Calculated properties

Sr2HfO4 (Pbam) was studied in G0W0+BSE, where its refractive index at 589 nm including excitonic effects equals 2.054.